First-principles data

Substitutional Bi on the Al site in corundum (aluminium oxide) (defects of charge +2 at 1×10²⁰ cm⁻³, no scattering by free electrons or holes, mean over crystal directions) was studied in HSE06 (partly with r²SCAN force constants) + T-matrix and Boltzmann transport (remark: the same calculation in r2SCAN missed its lab check on dopants that give free carriers; the defect's scattering is probably a little low; may not be converged in the phonon mesh), where its lattice thermal conductivity at 300 K with a boundary scattering length of 20 nm equals 10.1 W/m·K, its lattice thermal conductivity at 300 K with a boundary scattering length of 100 nm equals 14.7 W/m·K and its lattice thermal conductivity at 300 K with a boundary scattering length of 1000 nm equals 19.8 W/m·K. Li(Ga) in GaN (neutral defect with 2 unpaired electrons, directionally averaged) was studied in PBEsol (partly with r²SCAN force constants) + T-matrix and Boltzmann transport (remark: the same calculation in r2SCAN missed its lab check; leaves out scattering by the defect's spin or reorientation; the change in the bonds probably reaches beyond the atoms calculated; rough, as it's largely extrapolated to long waves; from a small supercell, whose images affect the defect strongly; sensitive to a small gap between the defect's levels), where its κph (T = 300 K, n_def = 1 × 10²¹ cm⁻³) equals 28.9 W/m·K. Within HSE06 (partly with r²SCAN force constants) + T-matrix and Boltzmann transport, Sr(Si) in Si (q = +1, spin 1/2, with off-center relaxation of Sr, defects at 1×10²⁶ m⁻³, phonon-electron scattering omitted) (remark: the same calculation in r2SCAN missed its lab check on dopants that give free carriers; leaves out scattering by the defect's spin or reorientation; rough, as its spin state depends on the k-points; rough, as an atom is too loosely held to be harmonic) is found to have a lattice thermal conductivity at 300 K with a boundary scattering length of 20 nm of 11.5 W/m·K, a lattice thermal conductivity at 300 K with a boundary scattering length of 100 nm of 19.0 W/m·K and a lattice thermal conductivity at 300 K with a boundary scattering length of 1000 nm of 25.0 W/m·K. Bi(Si) in β-Si3N4 [P63/m] (orientationally averaged, 1×10²⁰ cm⁻³ defects in the -1 charge state, Bi displaced on relaxation into an interstitial–vacancy-like pair, without phonon–carrier scattering) was studied in r²SCAN + T-matrix and Boltzmann transport (remark: this method missed its lab check on dopants that give free carriers; the defect's scattering is probably a little low; this method makes the pure crystal's conductivity far too high), where its lattice thermal conductivity at 300 K with a boundary scattering length of 20 nm equals 15.6 W/m·K, its lattice thermal conductivity at 300 K with a boundary scattering length of 100 nm equals 26.2 W/m·K and its lattice thermal conductivity at 300 K with a boundary scattering length of 1000 nm equals 35.7 W/m·K. Rh(C) in 4H-SiC (polytype 4H, site C(k), defect charge -1, Rh off-site after relaxation, defect density 1e20 cm^-3, scattering by free carriers excluded) was studied in PBEsol (partly with r²SCAN force constants) + T-matrix and Boltzmann transport (remark: the same calculation in r2SCAN missed its lab check on dopants that give free carriers; the defect's scattering is probably a little low; from a small supercell, whose images affect the defect strongly), where its κL (⊥ c, 300 K) equals 137 W/m·K and its κL ∥ c at 300 K equals 124 W/m·K. Within HSE06 (partly with r²SCAN force constants) + T-matrix and Boltzmann transport, Rh(Si) in zinc-blende Ge0.5Si0.5 (ordered model, charge q = 0, spin moment 1 μB) (remark: the same calculation in r2SCAN missed its lab check; leaves out scattering by the defect's spin or reorientation; rough, as its electronic state depends on the k-points; the real, disordered material conducts heat much less well) is found to have a lattice heat conductivity for 1 × 10¹⁷ defects per cubic centimetre at 300 K of 129 W/m·K, a κL at 300 K with 1 × 10¹⁸ defects/cm³ of 112 W/m·K, a lattice thermal conductivity at 300 K for a defect concentration of 1 × 10¹⁹ cm⁻³ of 70.1 W/m·K and a phononic thermal conductivity at 300 K with 1 × 10²⁰ defects per cubic centimeter of 26.2 W/m·K. Cr(Zn) in ZnO (orientation-averaged, defect charge +1, spin moment 3 μB, concentration 1·10²⁰ cm⁻³, neglecting scattering by free electrons and holes) was studied in HSE06 (partly with r²SCAN force constants) + T-matrix and Boltzmann transport (remark: the same calculation in r2SCAN missed its lab check on dopants that give free carriers; leaves out scattering by the defect's spin or reorientation), where its LTC at 300 K with the defect modelled solely by its mass difference ΔM equals 53.4 W/m·K. Within HSE06 (partly with r²SCAN force constants) + T-matrix and Boltzmann transport, Se on C's site in C [Fd-3m] (charge +1, 1 unpaired electron, no free-carrier scattering) (remark: the same calculation in r2SCAN missed its lab check on dopants that give free carriers; leaves out scattering by the defect's spin or reorientation; rough, as it's largely extrapolated to long waves; from a small supercell, whose images affect the defect strongly) is found to have a κph (T = 300 K, n_def = 1 × 10²¹ cm⁻³) of 106 W/m·K. Be(Ga) in ZnInGaO4 [R3m] (ordered host, defect charge +1, defect density 1E20/cm³, carrier scattering of phonons omitted, direction-averaged) was studied in HSE06 (partly with r²SCAN force constants) + T-matrix and Boltzmann transport (remark: the same calculation in r2SCAN missed its lab check on dopants that give free carriers; the real, disordered material conducts heat much less well), where its LTC at 300 K with the defect modelled solely by its mass difference ΔM equals 23.8 W/m·K. Te(Ge) in Ge (1 × 10²⁰ neutral defects per cubic centimeter) was studied in PBEsol (partly with r²SCAN force constants) + T-matrix and Boltzmann transport (remark: the same calculation in r2SCAN missed its lab check; from a small supercell, whose images affect the defect strongly; the host's gap nearly or wholly closes in this functional; the force constants are rough), where its LTC at 300 K with the defect modelled solely by its mass difference ΔM equals 43.1 W/m·K and its lattice thermal conductivity κL at 300 K including only the force-constant perturbation of the defect equals 36.8 W/m·K. Sn(As) in GaAs (net charge: +1, unpaired electrons: 2, free-carrier scattering omitted) was studied in HSE06 (partly with r²SCAN force constants) + T-matrix and Boltzmann transport (remark: the same calculation in r2SCAN missed its lab check on dopants that give free carriers; the defect's scattering is probably a little low; leaves out scattering by the defect's spin or reorientation; rough, as its electronic state depends on the k-points), where its lattice heat conductivity for 1 × 10¹⁷ defects per cubic centimetre at 300 K equals 46.1 W/m·K, its κL at 300 K with 1 × 10¹⁸ defects/cm³ equals 45.5 W/m·K, its lattice thermal conductivity at 300 K for a defect concentration of 1 × 10¹⁹ cm⁻³ equals 40.6 W/m·K, its phononic thermal conductivity at 300 K with 1 × 10²⁰ defects per cubic centimeter equals 25.4 W/m·K and its κph (T = 300 K, n_def = 1 × 10²¹ cm⁻³) equals 10.3 W/m·K. C(i) in InP (q = +2, n_def = 1 × 10²⁰ cm⁻³, no scattering by free carriers) was studied in r²SCAN + T-matrix and Boltzmann transport (remark: this method missed its lab check on dopants that give free carriers; the defect's scattering is probably a little low), where its lattice thermal conductivity at 300 K with defect scattering from force-constant changes only (defect mass neglected) equals 14.8 W/m·K. Within HSE06 (partly with r²SCAN force constants) + T-matrix and Boltzmann transport, B on O's site in bixbyite In2O3 [Ia-3] (charge +5, B relaxed off the site, like an interstitial beside a vacancy, no free-carrier scattering) (remark: the same calculation in r2SCAN missed its lab check on dopants that give free carriers; the defect's scattering is probably a little low) is found to have a lattice heat conductivity for 1 × 10¹⁷ defects per cubic centimetre at 300 K of 12.7 W/m·K, a κL at 300 K with 1 × 10¹⁸ defects/cm³ of 12.7 W/m·K, a lattice thermal conductivity at 300 K for a defect concentration of 1 × 10¹⁹ cm⁻³ of 11.8 W/m·K and a phononic thermal conductivity at 300 K with 1 × 10²⁰ defects per cubic centimeter of 8.40 W/m·K. Within r²SCAN + T-matrix and Boltzmann transport, K(Ga) in beta-Ga2O3 [C2/m] (q = -2 defects on Ga(oct) sites at 1E20/cm³, excl. free-carrier scattering, directional avg.) (remark: this method missed its lab check on dopants that give free carriers; the defect's scattering is probably a little low) is found to have a lattice thermal conductivity at 300 K with a boundary scattering length of 20 nm of 5.11 W/m·K, a lattice thermal conductivity at 300 K with a boundary scattering length of 100 nm of 7.82 W/m·K and a lattice thermal conductivity at 300 K with a boundary scattering length of 1000 nm of 11.6 W/m·K. Within PBEsol (partly with r²SCAN force constants) + T-matrix and Boltzmann transport, Ti(Al) in AlN (orientation-averaged, defect charge -1, spin moment 2 μB, concentration 1·10²⁰ cm⁻³, neglecting scattering by free electrons and holes) (remark: the same calculation in r2SCAN missed its lab check on dopants that give free carriers; the defect's scattering is probably a little low; leaves out scattering by the defect's spin or reorientation) is found to have a lattice thermal conductivity at 300 K with a boundary scattering length of 20 nm of 27.2 W/m·K, a lattice thermal conductivity at 300 K with a boundary scattering length of 100 nm of 54.6 W/m·K and a lattice thermal conductivity at 300 K with a boundary scattering length of 1000 nm of 90.3 W/m·K. Hf(In) in InN (direction-averaged, q = +1, n_def = 1e20 cm⁻³, carrier-phonon scattering not included) was studied in r²SCAN + T-matrix and Boltzmann transport (remark: this method missed its lab check on dopants that give free carriers), where its LTC at 300 K with the defect modelled solely by its mass difference ΔM equals 83.7 W/m·K. Within r²SCAN + T-matrix and Boltzmann transport, Zr on B's site in BN [F-43m] (neutral, 1 unpaired electron) (remark: this method missed its lab check; leaves out scattering by the defect's spin or reorientation; the force constants are rough) is found to have a lattice heat conductivity for 1 × 10¹⁷ defects per cubic centimetre at 300 K of 807 W/m·K, a κL at 300 K with 1 × 10¹⁸ defects/cm³ of 767 W/m·K, a lattice thermal conductivity at 300 K for a defect concentration of 1 × 10¹⁹ cm⁻³ of 593 W/m·K, a phononic thermal conductivity at 300 K with 1 × 10²⁰ defects per cubic centimeter of 244 W/m·K and a κph (T = 300 K, n_def = 1 × 10²¹ cm⁻³) of 55.9 W/m·K. Interstitial Mg in monoclinic HfO2 [P21/c] (charge +2, no free-carrier scattering, 1e20 defects/cm³, averaged over directions) was studied in r²SCAN + T-matrix and Boltzmann transport (remark: this method missed its lab check on dopants that give free carriers; the defect's scattering is probably a little low; the host's anharmonic force constants fit less well than usual), where its lattice thermal conductivity at 300 K with a boundary scattering length of 20 nm equals 4.59 W/m·K, its lattice thermal conductivity at 300 K with a boundary scattering length of 100 nm equals 6.85 W/m·K and its lattice thermal conductivity at 300 K with a boundary scattering length of 1000 nm equals 9.46 W/m·K. Within r²SCAN + T-matrix and Boltzmann transport, interstitial N in zinc-blende BP [F-43m] (charge -1, no free-carrier scattering, 1e20 defects/cm³) (remark: this method missed its lab check on dopants that give free carriers; may not be converged in the phonon mesh; rough, as an atom is too loosely held to be harmonic) is found to have a lattice thermal conductivity at 300 K with defect scattering from force-constant changes only (defect mass neglected) of 241 W/m·K. Within HSE06 (partly with r²SCAN force constants) + T-matrix and Boltzmann transport, Ge(Zn) in ZnSe (q = +2, n_def = 1 × 10²⁰ cm⁻³, no scattering by free carriers) (remark: the same calculation in r2SCAN missed its lab check on dopants that give free carriers; the defect's scattering is probably a little low; the change in the bonds probably reaches beyond the atoms calculated) is found to have a lattice thermal conductivity at 300 K with a boundary scattering length of 20 nm of 3.34 W/m·K, a lattice thermal conductivity at 300 K with a boundary scattering length of 100 nm of 6.30 W/m·K and a lattice thermal conductivity at 300 K with a boundary scattering length of 1000 nm of 10.5 W/m·K. Within r²SCAN + T-matrix and Boltzmann transport, Zr(Mg) in MgO (net charge: +1, unpaired electrons: 1, free-carrier scattering omitted) (remark: this method missed its lab check on dopants that give free carriers; the defect's scattering is probably a little low; leaves out scattering by the defect's spin or reorientation) is found to have a lattice heat conductivity for 1 × 10¹⁷ defects per cubic centimetre at 300 K of 53.7 W/m·K, a κL at 300 K with 1 × 10¹⁸ defects/cm³ of 53.5 W/m·K, a lattice thermal conductivity at 300 K for a defect concentration of 1 × 10¹⁹ cm⁻³ of 50.9 W/m·K, a phononic thermal conductivity at 300 K with 1 × 10²⁰ defects per cubic centimeter of 38.6 W/m·K and a κph (T = 300 K, n_def = 1 × 10²¹ cm⁻³) of 17.9 W/m·K.